SrCaZnN2 (space group I4mm); r²SCAN; wavenumber of the highest-lying longitudinal polar phonon 784 cm⁻¹
NaSn(C2O4)F·H2O (space group P-1), electrons; r²SCAN with spin–orbit coupling (remark: The electrons are so heavy that they may hop rather than move in bands, which the calculation assumes); max. power factor/τ (T = 300 K) 7.7 ×10¹⁰ W/(m K² s); max. power factor/τ (T = 600 K) 7.7 ×10¹⁰ W/(m K² s); max. power factor/τ (T = 900 K) 6.9 ×10¹⁰ W/(m K² s)
MgAs2O6 (space group P-31m); r²SCAN; electronic contribution to the dielectric constant 3.45; phonon contribution to the static permittivity 6.44; index of refraction 1.86; birefringence magnitude 0.205; sub-gap reflectivity R 0.090; clamped-ion polarisability 9.62 Å³ per formula unit
Li2AlO(BO3) (space group P2_1/c); r²SCAN; high-frequency edge of the phonon DOS 1473 cm⁻¹; highest long-wavelength LO phonon frequency ωLO 1473 cm⁻¹; mean phonon frequency 530 cm⁻¹; θD (from mean phonon frequency) 1018 K; max. phononic bandgap width 184 cm⁻¹; zero-point vibrational energy (ZPVE) 98.6 meV/atom
CrWO4 (space group Cmmm); r²SCAN+U; orientation-averaged linear expansion coefficient α(300 K) 3.6 ppm/K; mean coefficient of linear thermal expansion from 300 to 1000 K 5.0 ppm/K; full-QHA average linear expansion coefficient α at 300 K 3.7 ppm/K; mode-averaged Grüneisen parameter ⟨γ⟩ at T = 300 K 0.92; isochoric temperature derivative of pressure at 300 K 2.6 MPa/K; relative volume increase due to zero-point motion 0.61 % of volume
Cu2CrS4 (space group P-42m); r²SCAN+rVV10 and r²SCAN; max. thickness-shear k² 1.2 %; largest effective e31 of a substrate-clamped film 0.20 C/m²; largest energy harvesting figure of merit e31,f²/ε 0.65 GPa
MgZnZrO4 (space group Imma); r²SCAN; 1D u_rms(Mg) at 0 K 0.050 angstrom; 1D u_rms(Zn) at 0 K 0.042 angstrom; 1D u_rms(Zr) at 0 K 0.034 angstrom; 1D u_rms(O) at 0 K 0.053 angstrom
BaSrSiO4 (space group P2_12_12_1); r²SCAN; na 1.788; refractive index nb (E ∥ b) 1.818; index of refraction for c-polarized light 1.793
La2ScSbO7 (space group Imma), T = 300 K; r²SCAN; phonon frequency below which 50% of the heat is carried 60 cm⁻¹; phonon frequency below which 90% of the heat is carried 214 cm⁻¹
CaFe4O6 (space group Cmcm); r²SCAN+U; Ca a-axis RMS displacement at 298 K 0.064 angstrom; rms displacement of Ca along the b axis at 298 K 0.081 angstrom; u_rms of Ca along c at 298 K 0.092 angstrom; Fe a-axis RMS displacement at 298 K 0.070 angstrom; rms displacement of Fe along the b axis at 298 K 0.072 angstrom; u_rms of Fe along c at 298 K 0.072 angstrom
Ge2TeS2 (space group Cc); r²SCAN+rVV10; E_hull 159 meV/atom; cohesive energy 3.46 eV per atom; crystal density 3.44 g/cm3; ΔEf with SOC -0.107 eV per atom
Mg2SnSiAs4 (space group I-4); HSE06 with spin–orbit coupling; thermopower S (undoped, T = 900 K) -420 μV K⁻¹
β-calcium tetraborate; r²SCAN; ⟨ε_static⟩ 11.2; average polar phonon energy 77 meV; average phonon energy 81 meV
Sr5CaS6 (space group C2/m); r²SCAN+rVV10; high-frequency edge of the phonon DOS 305 cm⁻¹; highest long-wavelength LO phonon frequency ωLO 305 cm⁻¹; mean phonon frequency 169 cm⁻¹; θD (from mean phonon frequency) 324 K; max. phononic bandgap width 0 cm⁻¹; zero-point vibrational energy (ZPVE) 31.4 meV/atom
Th2N2S (space group P-3m1), holes; HSE06 with spin–orbit coupling; 900 K Seebeck coefficient when doped to 1e+18 carriers per cubic centimeter 729 μV K⁻¹; 900 K Seebeck coefficient when doped to 1e+19 carriers per cubic centimeter 531 μV K⁻¹; 900 K Seebeck coefficient when doped to 1e+20 carriers per cubic centimeter 332 μV K⁻¹; 900 K Seebeck coefficient when doped to 1e+21 carriers per cubic centimeter 137 μV K⁻¹
SrTiIrO6 (space group P312); r²SCAN and HSE06; elastic constant C11 213 GPa; elastic constant C12 106 GPa; elastic constant C13 65.4 GPa; elastic constant C33 111 GPa; elastic constant C44 41.0 GPa; elastic constant C15 -17.6 GPa